DFT results

VO3(001) slab (C2/m), terminated by half a layer of O, with half a layer of O and 2 O beneath; r2SCAN+rVV10; surface formation energy 0.08 J/m2